Computed values

Compound	System	Functional	Remark	Result
surface reaction NH3_ads → NH2_ads + H_ads on Ru(0001) with 5.9 × 10¹⁴ cm⁻² of preadsorbed NH	in-plane cell area 1.02 nm²	rev-vdW-DF2	this method missed its lab check on clean surfaces' barriers	E_a from the adsorbed reactant 1.17 eV; ΔE_TS relative to the clean surface (gas-phase reference for both) 0.21 eV
the reaction Mo((CH3)3CN)2(N(CH3)2)2* → Mo((CH3)3CN)2(CH3NCH2)(N(CH3)2)* + H* on Mo(110) precovered with 1.7 N(CH3)2 per nm²	1.75 nm² cell	RPBE//rev-vdW-DF2	the reactant is unbound in this method, so this means little	E_a from the adsorbed reactant 0.87 eV